Simulation summary

the SrMn₂F₆(010) surface (space group C2/m, No. 12) (4.1 Å thick film) was studied in hybrid DFT (HSE06) (remark: not the ground state), where its calculated band gap equals 4.6 eV.